| Compound | Case | Method | Remark | Result |
|---|---|---|---|---|
| atomic H adsorbed on Ru(10-15) precovered with 1.2 dmpd per nm² | 1.69 nm² cell, dmpd: 2,4-dimethylpentadienyl | RPBE//rev-vdW-DF2 | the same calculation in rev-vdW-DF2 missed its lab check on clean surfaces | energy of formation from H₂(g) -0.55 eV |
| O vacancy near the SiO₂/polar-Al₀.₂₅Ga₀.₇₅N interfaces | 3.6 Å into the amorphous SiO2 from interface 1, the metal face, (0001), of Al0.25Ga0.75N against SiO2, at a site bonded to 2 Si, Fermi level at the VBM of Al0.25Ga0.75N, against O2 molecules | r2SCAN | one site in one model; not checked against measurements | defect formation energy in charge state +2 2.01 eV; defect formation energy in charge state +1 3.89 eV; defect formation energy in charge state 0 6.34 eV |
| near-interfacial oxygen vacancy in the SiO₂/Si(110) system | 2.6 Å into the amorphous SiO2 from interface 2, at a site bonded to 2 Si, Fermi level at the VBM of Si, against O2 molecules | r2SCAN | one site in one model; the carrier is trapped on other atoms nearby; its rebonding leaves an atom further out short of a bond; not checked against measurements | defect formation energy in charge state +1 6.40 eV |
| near-interfacial oxygen vacancy in the HfSiO₄/Si(001) system | 0.7 Å into the amorphous HfSiO4 from interface 2, the lower (001) face of Si against HfSiO4, at a site bonded to 2 Hf + 1 Si, Fermi level at the VBM of Si, against O2 molecules | r2SCAN | one site in one model; not checked against measurements | defect formation energy in charge state +1 5.73 eV; defect formation energy in charge state 0 5.34 eV |